{"formula": "Hf1 Li1 O3 Rb1", "sg": "C2/c", "xc": "GW (G0W0@r2SCAN)", "calculated band gap [eV]": 6.87}
{"formula": "ordered Mg1.4Zn0.6NiO3", "sg": "P1", "xc": "HSE06 hybrid DFT", "calculated band gap [eV]": 4.56}
{"formula": "Ca2PbZrO6", "sg": "P21/c", "xc": "HSE06 hybrid DFT", "calculated band gap [eV]": 2.63}
{"formula": "Cu1 K1 O12 U2 V2", "sg": "Pc", "xc": "r2SCAN meta-GGA", "calculated band gap [eV]": 0.95}
{"formula": "Li11Ti5O16", "sg": "P-1", "xc": "HSE06 hybrid DFT", "calculated band gap [eV]": 0.94}
{"formula": "As2 Ca2 Cd2 Se2 Sr1", "sg": "R-3m", "xc": "DD-RSH-CAM with spin-orbit coupling", "calculated band gap [eV]": 1.98}
{"formula": "Cd2 Na1 Te4 Tl1", "sg": "I-42m", "xc": "HSE06 hybrid DFT", "calculated band gap [eV]": 1.32}
{"formula": "Al6 Cd4 Te13", "sg": "I-43m", "xc": "HSE06+D3", "calculated band gap [eV]": 1.40}